Crystal	Symmetry	System	Theory	Remark	Result
monoclinic (P21/c) HfO2 with Gd on 3.12% of the cation sites and F on 1.56% of the anion sites	-	stress-free, one quasi-random Hf31GdO63F cell	r2SCAN+rVV10	-	mean static permittivity (at fixed strain) 17.2; lowest principal static permittivity (at fixed strain) 14.2; middle principal static permittivity (at fixed strain) 18.0; highest principal static permittivity (at fixed strain) 19.5
cyclo[CH2CH2CH2CH2CHCH](a) → cyclo[CH2CH2CH2CHCHCH](a) + H(a) step on an Al3Ti(110) slab with Al termination	-	-	optB88-vdW//rev-vdW-DF2	not checked against measurements	reaction energy (each species adsorbed separately) 0.17 eV
gas-phase reaction Ir(MeCp)(chd) + H2O → Ir(OH)(chd) + MeCpH	-	chd: 1,3-cyclohexadiene	PBE0-D3(BJ)	not checked against measurements	reaction enthalpy at 298 K 188.8 kJ/mol; reaction entropy at 298 K and 1 bar 44 J/(mol K)
bixbyite indium oxide	Ia-3, no. 206	bismuth incorporated on the indium sublattice, on the 24d site with 6 O neighbours at a mean 2.19 Å	DFT-HSE06	a charge may not be stable	zero phonon line (hole capture at charge +1) 1.66 eV; relaxation energy (hole capture at charge +1) 0.97 eV; mean phonon energy (hole capture at charge +1) 61 meV; lower bound on the Huang Rhys factor (hole capture at charge +1) 15.8; classical barrier to nonradiative capture (hole capture at charge +1) 0.12 eV; emission peak if radiative (hole capture at charge +1) 0.69 eV
amorphous In-Ga-Zn oxide (In:Ga:Zn = 2:3:1)	-	In atom (bonded to 5 O; 3.52 Å from the defect) at an O vacancy holding one H (charge +1; as H on metal; the missing O was bonded to 2 In and 1 Ga; nearest metals Ga at 1.7 Å, In at 2.1 Å, In at 3.3 Å, In at 3.5 Å and Ga at 3.6 Å)	HSE06 on r2SCAN geometries	such values missed their lab check, which had only other elements; a learned potential made the glass	quadrupole coupling C_Q of ¹¹⁵In -250 MHz
non-crystalline SiO2 carrying 4.1 OH per nm² of surface	-	C atom (in a molecule with no bond to the surface; bonded to H and 2 O) of intact adsorbed HCOOH, coverage 0.69 per nm²	HSE06 ΔSCF on r2SCAN+rVV10 geometries	its lab check passed, but had no case like this; one small patch, and a learned potential made the glass; the surface is metastable, as it has a lower form; less sure, as electrons probably drifted into a level that the hole pulls down	core-level C 1s binding energy (from the vacuum level of the adsorbate-free surface, calibrated to one measured line) 295.80 eV
the gas-phase dissociative electron attachment e⁻ + SiCl3(OMe) → SiCl2(OMe)⁻ + Cl	-	-	B2GP-PLYP-D3(BJ)//ωB97X-D3(BJ)	not checked against measurements	thermochemical threshold energy at 0 K 2.26 eV
bare Ru(0001)	-	reaction Ru(dmbd)(CO)3 → Ru(dmbd)(CO)2* + CO* (Ru(dmbd)(CO)3 = tricarbonyl(2,3-dimethylbutadiene)ruthenium) at a full inhibitor layer of trimethoxy(propyl)silane (bound by Si(nPr)(OMe)3 → SiC6H15O3* + ½ H2; 1.9 per nm²), less one molecule per cell,, 1.57 nm² cell, gas at 10 Pa	transition-state theory on r2SCAN+rVV10	not checked against measurements; from a constrained structure, not a true saddle; with estimated vibrations	log10 of the net rate per site in s⁻¹, ignoring competing reactions (150 °C) 4.2; log10 of the net rate per site in s⁻¹, ignoring competing reactions (250 °C) 4.1; log10 of the net rate per site in s⁻¹, ignoring competing reactions (350 °C) 4.1
Al7N8Sc	Cm, no. 8	beryllium incorporated on the scandium sublattice, an ordered alloy	DFT-r2SCAN	-	Bader charge of the Be atom (defect charge -1) 1.73 e
low-density a-InGaZnO4 (ρ = 4.75 g/cm³)	-	O atom (bonded to 1 In and 2 Ga; 3.36 Å from the defect) at interstitial H (charge -1; as a hydroxyl; nearest metals Ga at 2.3 Å, In at 2.6 Å, Zn at 3.0 Å, Ga at 3.1 Å and In at 3.1 Å)	DFT-r2SCAN	not checked against measurements; a learned potential made the glass; metals trap two of the electrons, and in HSE06 such forms are almost never as stable as charge +1; without the cell's charged background, about 0.2 eV higher per unit of positive charge; with the core hole its sign may differ	initial-state O 1s binding-energy shift (relative to its element's mean in the defect-free film) -0.16 eV; initial-state O 1s binding-energy shift (relative to the same atom without the defect) -0.11 eV
AlN(0001), with NH2 on three in four of the top Al atoms and NH3 on the rest	-	reaction N-H* + Hf(OiPr)4 → N-Hf(OiPr)3* + iPrOH (Hf(OiPr)4 = tetraisopropoxohafnium), 1.00 nm² cell	ωB97M-V//r2SCAN+rVV10	not checked against measurements; the polar slab has an unscreened field	reaction energy (from the separated reactants to the adsorbed products) -1.88 eV; reaction energy (from the separated reactants to the separated products) -1.44 eV; desorption energy of the gaseous product 0.44 eV
clean Mo(110)	-	O atom (in C10H14CuO4; bonded to C and Cu, and to Mo of the surface) of the adsorbed product of the step Cu(acac)2 → Cu(acac)* + acac*, coverage 0.89 per nm²	PBEsol ΔSCF on r2SCAN+rVV10 geometries	its lab check passed, but had no case like this; the product may have lower forms	core-level O 1s binding energy (from the Fermi level, calibrated to one measured line) 531.48 eV
CoHf2P	P21/m, no. 11	axes b < a < c	r2SCAN + Boltzmann transport with electron-phonon scattering	this method missed its lab check	phonon-limited resistivity at 295 K (from the conductivity's mean over directions) 43.3 μΩ cm; electron mean free path at 295 K, as ρλ over the phonon-limited resistivity 3.47 nm
Si–Ge bond cleavage in SiH3-GeH3 (a cluster model of SiGe) by F⁻ in aqueous solution	-	3 further explicit waters, etchant at 1 mol/L, associative path	ωB97M-V/SMD//B3LYP-D4	this method missed its lab check; ωB97M-V's barriers for Ge and SiGe are far above those from measured etch rates	gas-phase electronic part of the Gibbs energy barrier at 25 °C -46.0 kJ/mol; continuum solvation part of the Gibbs energy barrier at 25 °C 67.7 kJ/mol; zero-point part of the Gibbs energy barrier at 25 °C -1.8 kJ/mol; thermal enthalpy part of the Gibbs energy barrier at 25 °C -2.3 kJ/mol; entropic (-TΔS) part of the Gibbs energy barrier at 25 °C 54.0 kJ/mol
Si-Ge bond oxidation by H2O2 + F⁻ (aqueous, SiGe cluster model Si(GeH3)(OH)2-GeH3)	-	3 further explicit waters, etchant at 1 mol/L, its parts already together, multistep oxidation	PBE0-D3(BJ)/SMD//B3LYP-D4	this method missed its lab check	Gibbs energy of the reactant complex relative to the separated reactants (25 °C) -0.6 kJ/mol; Gibbs energy of the first transition state relative to the separated reactants (Si-F forms, 25 °C) 35.9 kJ/mol; Gibbs energy of the first intermediate relative to the separated reactants (adduct, 25 °C) 22.5 kJ/mol; Gibbs energy of the second intermediate relative to the separated reactants (with the bond broken and a new group on the center, 25 °C) 1.2 kJ/mol; Gibbs energy of the third transition state relative to the separated reactants (Ge-O forms, O-O breaks and 2 H transfers, 25 °C) 47.2 kJ/mol; Gibbs energy of the product complex relative to the separated reactants (25 °C) -438.5 kJ/mol
gas-phase reaction GaH2(NH2) → GaH2 + NH2	-	-	PBE0-D3(BJ)	not checked against measurements	bond dissociation enthalpy at 298 K 381.1 kJ/mol; reaction entropy at 298 K and 1 bar 156 J/(mol K)
molybdenum disilicide	I4/mmm, no. 139	tantalum incorporated on the molybdenum sublattice	RPBE	not checked against measurements	formation energy relative to that of Ta's most stable site (extreme Mo-rich limit, where a native defect costs no energy) 1.52 eV; formation energy relative to that of Ta's most stable site (extreme Si-rich limit, where a native defect costs no energy) 0.00 eV; formation energy relative to that of Ta's most stable site (chemical potentials midway between their two extremes) 0.00 eV
hafnon (hafnium silicate)	-	aluminum incorporated on the silicon sublattice, charge 0, spin 1/2, about Cs symmetry, nucleus: Si with 4 O at 1.62 to 1.64 Å, 3.95 Å from the atom with the most spin	PBEsol on HSE06 geometries	a lower, rearranged state exists; the isotropic part lacks core polarization	isotropic ²⁹Si hyperfine coupling a 0.71 MHz; axial ²⁹Si hyperfine coupling b (A∥ = a + 2b) -0.13 MHz
the gas-phase dissociative ionization e⁻ + C2H5I → CH2I⁺ + CH3 + 2 e⁻	-	parent molecule: iodoethane	PBE0-D3(BJ)//ωB97X-D3(BJ)	-	thermochemical threshold energy at 0 K 12.19 eV
bcc Mo(110) / P63/mmc Al3Ir(11-20) junction	-	listed from the bottom up, matched at 9:1 surface cells, strained by up to 2.8%, close-packed rows parallel	RPBE	the same calculation in r2SCAN missed its lab check; an idealized interface	work of adhesion (between the lower Mo and the upper Al3Ir) 3.53 J/m²
gas-phase dissociative electron attachment e⁻ + MoMeCl2 → MoCl2 + CH3⁻	-	-	B2GP-PLYP-D3(BJ)//ωB97X-D3(BJ)	not checked against measurements	thermochemical threshold energy at 0 K 2.53 eV
sinoite (disilicon dinitride oxide)	-	interstitial sodium	DFT-HSE06	this charge state isn't settled	distance from the Na atom to its nearest neighbour, O (charge -1) 2.13 Å; distance from the Na atom to its nearest neighbour, O (charge -2) 2.33 Å
Cl/rutile-TiO2(110) (clean surface)	-	coverage 0.87 per nm²	RPBE-D3//r2SCAN+rVV10	not checked against measurements; a self-trapped state could be lower; the gap nearly closes, so it's sensitive to the cell and method; depends on the slab's thickness; a bond of the surface opens	adsorption energy (negative if bound) -0.98 eV; adsorption energy (against half a free Cl2 molecule) 0.31 eV
perovskite SrTiO3 with 1 Hf for Ti in 4 formula units	-	(001) film at 0% biaxial strain, space group P1	DFT-PBEsol	not checked against measurements; for one orientation of the dopants	lowest zone-center optical phonon (20-atom cell, no LO-TO splitting) 32 cm-1; highest zone-center optical phonon (20-atom cell, no LO-TO splitting) 825 cm-1